First-principles data

compound & space group & method & volume per atom [Å3/atom] \\
\hline
GaAl3P2Sb2 & R3m & GAM & 25.5 \\